ReSTe (P-6m2), 4 GPa by r2SCAN → density of states within about 0.2 eV of the Fermi level 0.822 states/eV per atom
C<sub>4</sub>CrTi<sub>2</sub>Zr (C2/m), biaxial ε<sub>∥</sub> = -1%, (001) plane by PBEsol → density of states within about 0.2 eV of the Fermi level 0.457 states/eV per atom, spin polarisation near the Fermi level 37.77 %, largest spin moment on one atom 1.074 μB, energy relative to the unstrained cell 3.588 meV/atom, mean in-plane stress, positive in tension -5.306 GPa
MnRhNiSn (F-43m) by PBE → density of states within about 0.2 eV of the Fermi level 0.764 states/eV per atom, mean Fermi velocity 4.042 10⁵ m/s, spin polarisation near the Fermi level -32.83 %, largest spin moment on one atom 3.574 μB
AgZn (Fd-3m) by PBEsol → density of states within about 0.2 eV of the Fermi level 0.244 states/eV per atom, mean Fermi velocity 14.26 10⁵ m/s
Ru2NiCu (Cm) by LDA → density of states within about 0.2 eV of the Fermi level 1.072 states/eV per atom, mean Fermi velocity 2.558 10⁵ m/s
half-Heusler CuMgSb (F-43m) by PBE → density of states within about 0.2 eV of the Fermi level 0.152 states/eV per atom, mean Fermi velocity 6.606 10⁵ m/s
Au<sub>3</sub>Bi<sub>3</sub>In<sub>2</sub>Sn (P3m1), biaxial ε<sub>∥</sub> = +3%, (0001) plane by revPBE → density of states within about 0.2 eV of the Fermi level 0.465 states/eV per atom
PdPtSe<sub>2</sub> (R3m) by rev-vdW-DF2 → density of states within about 0.2 eV of the Fermi level 0.554 states/eV per atom, mean Fermi velocity 6.328 10⁵ m/s
ordered NiSi<sub>0.25</sub>Ge<sub>0.75</sub> (Pm), biaxial ε<sub>∥</sub> = +3%, (010) plane by PBE → density of states within about 0.2 eV of the Fermi level 0.354 states/eV per atom, mean in-plane stress, positive in tension 2.404 GPa
AgCo<sub>3</sub>Ni<sub>4</sub> (P2/m) by optB88-vdW → density of states within about 0.2 eV of the Fermi level 1.335 states/eV per atom, spin polarisation near the Fermi level -75.41 %, largest spin moment on one atom 1.711 μB
C<sub>4</sub>TaZr<sub>5</sub> (P3m1), 3 GPa by PW91 → density of states within about 0.2 eV of the Fermi level 0.521 states/eV per atom
C<sub>5</sub>NbTa<sub>2</sub>Ti<sub>2</sub> (R3m) by optB88-vdW → density of states within about 0.2 eV of the Fermi level 0.307 states/eV per atom
MoO<sub>6</sub>V<sub>3</sub> (R3), biaxial ε<sub>∥</sub> = +1.6%, (0001) plane by PBEsol → density of states within about 0.2 eV of the Fermi level 0.384 states/eV per atom, spin polarisation near the Fermi level 53.19 %, largest spin moment on one atom 1.237 μB, energy relative to the unstrained cell 4.048 meV/atom, mean in-plane stress, positive in tension 4.154 GPa
Mn3Ni3SbP2 (P-6) by LDA → density of states within about 0.2 eV of the Fermi level 0.821 states/eV per atom, spin polarisation near the Fermi level -22.29 %, largest spin moment on one atom 2.902 μB
GaPbPd<sub>5</sub> (R3m) by PBE → density of states within about 0.2 eV of the Fermi level 0.500 states/eV per atom
AgInMnNi (P4mm) by LAK (remark: not the ground state) → density of states within about 0.2 eV of the Fermi level 0.462 states/eV per atom, mean Fermi velocity 5.392 10⁵ m/s, spin polarisation near the Fermi level -17.79 %, largest spin moment on one atom 4.081 μB